Simulation summary

Q: What does PET-OMAD-S (machine-learned potential) give for In<sub>3</sub>Al<sub>3</sub>As<sub>4</sub>Sb<sub>2</sub> [Cm]?
A: The VRH shear modulus G is 25.59 GPa, the Young's modulus E in the Hill approximation is 66.31 GPa, the Poisson's ratio (Voigt–Reuss–Hill average) is 0.295, the Vickers hardness H<sub>V</sub> from an empirical formula is 3.864 GPa, the longitudinal sound velocity v<sub>l</sub> (polycrystalline) is 4.249 km s⁻¹ and the transverse wave speed c<sub>T</sub> in a polycrystalline solid is 2.289 km s⁻¹.

Q: What does PET-OMat-S (machine-learned potential) give for ScPb2VO6 [P4/mmm]?
A: The VRH shear modulus G is 51.26 GPa, the Young's modulus E in the Hill approximation is 137.4 GPa, the C<sub>11</sub> is 248.5 GPa, the C<sub>12</sub> is 88.46 GPa, the C<sub>13</sub> is 88.98 GPa and the C<sub>33</sub> is 264.2 GPa.

Q: What does MACE-MPA-0 (machine-learned potential) give for Pb3Te4 [C2/m]?
A: The VRH shear modulus G is 10.98 GPa, the Young's modulus E in the Hill approximation is 28.99 GPa, the Poisson's ratio (Voigt–Reuss–Hill average) is 0.320, the longitudinal sound velocity v<sub>l</sub> (polycrystalline) is 2.365 km s⁻¹, the transverse wave speed c<sub>T</sub> in a polycrystalline solid is 1.217 km s⁻¹ and the Debye temperature from elastic wave velocities is 122.6 K.

Q: What does PET-OMAD-S (machine-learned potential) give for YSbS [P4/nmm]?
A: The VRH shear modulus G is 42.04 GPa, the Young's modulus E in the Hill approximation is 106.6 GPa, the ω<sub>max</sub>(Γ) of the simulation cell is 263.6 1/cm, the Poisson's ratio (Voigt–Reuss–Hill average) is 0.268, the longitudinal sound velocity v<sub>l</sub> (polycrystalline) is 4.766 km s⁻¹ and the transverse wave speed c<sub>T</sub> in a polycrystalline solid is 2.683 km s⁻¹.

Task: estimate the r2SCAN result for Sr4In6O12S [I-43m].
Answer: VRH shear modulus G 12.47 GPa, Young's modulus E in the Hill approximation 35.19 GPa, C<sub>11</sub> 76.83 GPa, C<sub>12</sub> 61.00 GPa and C<sub>44</sub> 16.90 GPa

Q: What does MACE-MPA-0 (machine-learned potential) give for Ca<sub>2</sub>PdAu<sub>3</sub>Ga<sub>2</sub> [P3m1]?
A: The VRH shear modulus G is 25.48 GPa, the Young's modulus E in the Hill approximation is 66.74 GPa, the C<sub>11</sub> is 104.7 GPa, the C<sub>12</sub> is 59.60 GPa, the C<sub>13</sub> is 36.13 GPa and the C<sub>33</sub> is 72.22 GPa.

Q: What does PET-OMat-S+D3(BJ) (machine-learned potential) give for ScAs<sub>3</sub>Se<sub>4</sub>Te<sub>2</sub> [Cm]?
A: The VRH shear modulus G is 20.47 GPa, the Young's modulus E in the Hill approximation is 51.13 GPa and the Poisson's ratio (Voigt–Reuss–Hill average) is 0.249.

Q: What does LDA give for SnGe [P2<sub>1</sub>]?
A: The VRH shear modulus G is 35.70 GPa, the Young's modulus E in the Hill approximation is 86.97 GPa, the Poisson's ratio (Voigt–Reuss–Hill average) is 0.218, the Vickers hardness H<sub>V</sub> from an empirical formula is 5.390 GPa, the longitudinal sound velocity v<sub>l</sub> (polycrystalline) is 3.886 km s⁻¹ and the transverse wave speed c<sub>T</sub> in a polycrystalline solid is 2.333 km s⁻¹.

Q: What does PET-MAD-S 1.6 (machine-learned potential) give for Ir<sub>2</sub>CdGa [Fm-3m]?
A: The VRH shear modulus G is 64.59 GPa, the Young's modulus E in the Hill approximation is 172.5 GPa, the C<sub>11</sub> is 278.0 GPa, the C<sub>12</sub> is 122.8 GPa, the C<sub>44</sub> is 57.14 GPa and the Poisson's ratio (Voigt–Reuss–Hill average) is 0.335.

Q: What does SevenNet-l3i5 (machine-learned potential) give for PdAuBi<sub>2</sub> [P-3m1] (under 2 GPa)?
A: The VRH shear modulus G is 11.41 GPa, the Young's modulus E in the Hill approximation is 32.71 GPa, the C<sub>11</sub> is 94.50 GPa, the C<sub>12</sub> is 84.36 GPa, the C<sub>13</sub> is 66.10 GPa and the C<sub>33</sub> is 120.5 GPa.

Q: What does PET-OMat-S (machine-learned potential) give for LiTiPt6 [P4/mmm]?
A: The VRH shear modulus G is 96.19 GPa, the Young's modulus E in the Hill approximation is 248.7 GPa, the C<sub>11</sub> is 294.9 GPa, the C<sub>12</sub> is 150.1 GPa, the C<sub>13</sub> is 154.7 GPa and the C<sub>33</sub> is 293.8 GPa.

Q: What does PET-OMat-S (machine-learned potential) give for ZrPd<sub>5</sub>Ga [P4/mmm]?
A: The VRH shear modulus G is 61.39 GPa, the Young's modulus E in the Hill approximation is 161.7 GPa, the C<sub>11</sub> is 209.4 GPa, the C<sub>12</sub> is 115.8 GPa, the C<sub>13</sub> is 117.2 GPa and the C<sub>33</sub> is 203.5 GPa.

Task: estimate the PBEsol result for Bi<sub>3</sub>In<sub>3</sub>ZrTe<sub>8</sub> [R-3m].
Answer: VRH shear modulus G 20.29 GPa, Young's modulus E in the Hill approximation 50.47 GPa, C<sub>11</sub> 64.04 GPa, C<sub>12</sub> 16.14 GPa, C<sub>13</sub> 24.11 GPa and C<sub>33</sub> 41.83 GPa

Task: estimate the PET-MAD-S 1.6+D3(BJ) (machine-learned potential) result for HfZr<sub>2</sub>S<sub>3</sub>Se<sub>3</sub> [R3].
Answer: VRH shear modulus G 23.22 GPa, Young's modulus E in the Hill approximation 57.27 GPa, C<sub>11</sub> 127.7 GPa, C<sub>12</sub> 25.60 GPa, C<sub>13</sub> 10.20 GPa and C<sub>33</sub> 36.22 GPa

Task: estimate the MACE-MPA-0 (machine-learned potential) result for LuSc<sub>5</sub>Se<sub>4</sub>Te<sub>4</sub> [P-1].
Answer: VRH shear modulus G 29.40 GPa, Young's modulus E in the Hill approximation 71.13 GPa, Poisson's ratio (Voigt–Reuss–Hill average) 0.210, longitudinal sound velocity v<sub>l</sub> (polycrystalline) 3.827 km s⁻¹, transverse wave speed c<sub>T</sub> in a polycrystalline solid 2.320 km s⁻¹ and Debye temperature from elastic wave velocities 255.6 K

Task: estimate the PBEsol result for MgAs2 [Cmce] (on the lattice of MgP2).
Answer: VRH shear modulus G 40.91 GPa, Young's modulus E in the Hill approximation 108.8 GPa, Poisson's ratio (Voigt–Reuss–Hill average) 0.330, longitudinal sound velocity v<sub>l</sub> (polycrystalline) 5.552 km s⁻¹, transverse wave speed c<sub>T</sub> in a polycrystalline solid 2.796 km s⁻¹ and Debye temperature from elastic wave velocities 353.4 K

Task: estimate the MACE-MPA-0 (machine-learned potential) result for Mn2Fe5Pt3 [P2/m].
Answer: VRH shear modulus G 81.19 GPa, Young's modulus E in the Hill approximation 207.7 GPa, Poisson's ratio (Voigt–Reuss–Hill average) 0.279, longitudinal sound velocity v<sub>l</sub> (polycrystalline) 4.645 km s⁻¹, transverse wave speed c<sub>T</sub> in a polycrystalline solid 2.572 km s⁻¹ and Debye temperature from elastic wave velocities 361.1 K

Q: What does r2SCAN give for Y<sub>2</sub>CF<sub>2</sub> [P-3m1]?
A: The VRH shear modulus G is 75.52 GPa, the Young's modulus E in the Hill approximation is 188.7 GPa, the C<sub>11</sub> is 229.8 GPa, the C<sub>12</sub> is 77.77 GPa and the C<sub>13</sub> is 82.86 GPa.

Task: estimate the SevenNet-0 (machine-learned potential) result for SrPtSb [P63/mmc].
Answer: VRH shear modulus G 17.85 GPa, Young's modulus E in the Hill approximation 49.03 GPa, C<sub>11</sub> 120.2 GPa, C<sub>12</sub> 85.59 GPa, C<sub>13</sub> 36.88 GPa and C<sub>33</sub> 70.48 GPa

Q: What does PET-OMat-S (machine-learned potential) give for CrFeB<sub>4</sub> [P6/mmm]?
A: The VRH shear modulus G is 139.0 GPa, the Young's modulus E in the Hill approximation is 351.6 GPa, the C<sub>11</sub> is 532.1 GPa, the C<sub>12</sub> is 205.6 GPa, the C<sub>13</sub> is 134.4 GPa and the C<sub>33</sub> is 319.6 GPa.

Q: What does PBEsol give for AlBP2 [R3m] (on the lattice of AlBAs2)?
A: The VRH shear modulus G is 57.39 GPa, the Young's modulus E in the Hill approximation is 130.4 GPa, the C<sub>11</sub> is 129.9 GPa, the C<sub>12</sub> is 21.24 GPa and the C<sub>13</sub> is 14.93 GPa.

Task: estimate the PET-OMat-S (machine-learned potential) result for FeAu<sub>9</sub>Cu<sub>2</sub> [P4/mmm].
Answer: VRH shear modulus G 20.52 GPa, Young's modulus E in the Hill approximation 58.64 GPa, C<sub>11</sub> 153.5 GPa, C<sub>12</sub> 128.9 GPa, C<sub>13</sub> 128.7 GPa and C<sub>33</sub> 153.7 GPa

Task: estimate the PET-OMat-S (machine-learned potential) result for Fe<sub>2</sub>RhMn<sub>3</sub>Ni<sub>2</sub> [R3m].
Answer: VRH shear modulus G 87.34 GPa, Young's modulus E in the Hill approximation 209.7 GPa, C<sub>11</sub> 255.7 GPa, C<sub>12</sub> 48.09 GPa, C<sub>13</sub> 32.05 GPa and C<sub>33</sub> 316.6 GPa

Q: What does PET-OMat-S (machine-learned potential) give for Ti2Co3Ni2Al3 [P4mm]?
A: The VRH shear modulus G is 56.84 GPa, the Young's modulus E in the Hill approximation is 152.4 GPa, the C<sub>11</sub> is 193.2 GPa, the C<sub>12</sub> is 125.0 GPa, the C<sub>13</sub> is 149.0 GPa and the C<sub>33</sub> is 213.1 GPa.

Task: estimate the MACE-MPA-0 (machine-learned potential) result for TaRuFeIn [F-43m] (fixed TaRuFeAl cell).
Answer: VRH shear modulus G 139.3 GPa, Young's modulus E in the Hill approximation 369.9 GPa, C<sub>11</sub> 513.0 GPa, C<sub>12</sub> 278.9 GPa, C<sub>44</sub> 156.6 GPa and Poisson's ratio (Voigt–Reuss–Hill average) 0.327

Task: estimate the SevenNet-0 (machine-learned potential) result for KIrO<sub>2</sub> [P-3m1].
Answer: VRH shear modulus G 24.98 GPa, Young's modulus E in the Hill approximation 68.40 GPa, C<sub>11</sub> 169.4 GPa, C<sub>12</sub> 86.48 GPa, C<sub>13</sub> 36.63 GPa and C<sub>33</sub> 140.8 GPa

Q: What does PET-OMAD-S (machine-learned potential) give for MgLi<sub>2</sub>SnS<sub>4</sub> [P-42m]?
A: The VRH shear modulus G is 17.66 GPa, the Young's modulus E in the Hill approximation is 46.16 GPa, the C<sub>11</sub> is 56.90 GPa, the C<sub>12</sub> is 37.49 GPa, the C<sub>13</sub> is 30.08 GPa and the C<sub>33</sub> is 51.39 GPa.

Q: What does PET-OMat-S (machine-learned potential) give for Mn<sub>3</sub>Zn [R-3m]?
A: The VRH shear modulus G is 74.28 GPa, the Young's modulus E in the Hill approximation is 165.7 GPa, the C<sub>11</sub> is 197.8 GPa, the C<sub>12</sub> is 3.83 GPa, the C<sub>13</sub> is -0.29 GPa and the C<sub>33</sub> is 246.8 GPa.

Task: estimate the PET-OMat-S (machine-learned potential) result for AgZr<sub>3</sub>C<sub>2</sub> [P6<sub>3</sub>/mmc].
Answer: VRH shear modulus G 64.21 GPa, Young's modulus E in the Hill approximation 165.4 GPa, C<sub>11</sub> 261.1 GPa, C<sub>12</sub> 83.19 GPa, C<sub>13</sub> 75.34 GPa and C<sub>33</sub> 192.9 GPa

Task: estimate the MACE-MPA-0 (machine-learned potential) result for VSiC<sub>2</sub> [P3m1].
Answer: VRH shear modulus G 73.28 GPa, Young's modulus E in the Hill approximation 192.3 GPa, C<sub>11</sub> 307.3 GPa, C<sub>12</sub> 120.6 GPa, C<sub>13</sub> 123.0 GPa and C<sub>33</sub> 210.1 GPa

Task: estimate the SevenNet-0 (machine-learned potential) result for Pd8Ga2Bi [C2/m].
Answer: VRH shear modulus G 25.46 GPa, Young's modulus E in the Hill approximation 71.34 GPa, Poisson's ratio (Voigt–Reuss–Hill average) 0.401, longitudinal sound velocity v<sub>l</sub> (polycrystalline) 3.721 km s⁻¹, transverse wave speed c<sub>T</sub> in a polycrystalline solid 1.513 km s⁻¹ and Debye temperature from elastic wave velocities 201.2 K

Q: What does WC give for ZnMg<sub>3</sub>S<sub>4</sub> [P-43m]?
A: The VRH shear modulus G is 15.17 GPa, the Young's modulus E in the Hill approximation is 38.13 GPa, the C<sub>11</sub> is 47.94 GPa, the C<sub>12</sub> is 15.29 GPa and the C<sub>44</sub> is 14.44 GPa.